* cubic wolfram (No. 229), carbon interstitial, supercell with 108 lattice sites: r²SCAN net Bader charge of carbon -1.65 e, minimum C-W distance 1.94 angstrom, coordination number of C 6, relaxation volume 8.3 Å^3, minimum principal value of the elastic dipole tensor Pij 10.5 eV, middle eigenvalue of the elastic dipole Pij 10.5 eV
* hydroxylated wz-ZnO(0001) (5.6 μ-OH nm⁻²), C atom (in C10H14InO4; bonded to O and 2 C; one of 4 alike) of the adsorbed product of the step O-H* + In(acac)3 → O-In(acac)2* + Hacac, surface coverage 0.92 nm⁻²: r²SCAN on r²SCAN+rVV10 geometries (remark: the slab has an unscreened polarization field; the product may have lower forms) ground-state Bader charge of C 0.73 e, initial-state C 1s CLS range over like atoms (max − min) 0.14 eV